{"formula": "clean a-HfO2 surface", "case": "reaction Ru(tmm)(CO)3 → RuC7H6O3* (in which its C bonds to the surface's O; Ru(tmm)(CO)3 = tricarbonyl(trimethylenemethane)ruthenium), 1.19 nm² of surface per supercell", "xc": "r2SCAN+rVV10", "remark": "this method missed its lab check on barriers; one patch of a glass that a learned potential made", "ETS relative to the separated reactants [eV]": -0.92}
{"formula": "tungsten (110) surface with an ordered (2×1) oxygen adlayer in three-fold hollows at half-monolayer coverage", "case": "reaction MoO2Cl2 → MoO2Cl* + Cl* at a full inhibitor layer of (dimethylamino)trimethylsilane (bound by SiMe3(NMe2) → SiC3H9* + C2H6N*; 1.2 per nm²), 1.70 nm² of surface per supercell", "xc": "r2SCAN+rVV10", "remark": "not checked against measurements; an unconfirmed saddle", "ETS relative to the separated reactants [eV]": -2.16, "activation barrier from the adsorbed state [eV]": 0.13, "change in transition-state energy due to the inhibitor (inhibited − uninhibited, most favorable site on each) [eV]": 0.09}
{"formula": "bare TiN(100)", "case": "reaction RuO4 → RuO3* + O* at a full inhibitor layer of acetic acid (bound by AcOH → C2H3O2* + ½ H2; 5.6 per nm²), less one molecule per cell,, 1.78 nm² cell", "xc": "optB88-vdW//r2SCAN+rVV10", "remark": "not checked against measurements; an unconfirmed saddle; its electronic state is in doubt", "ETS relative to the separated reactants [eV]": -4.05, "activation barrier from the adsorbed state [eV]": 0.65, "change in transition-state energy due to the inhibitor (inhibited − uninhibited, most favorable site on each) [eV]": 2.01}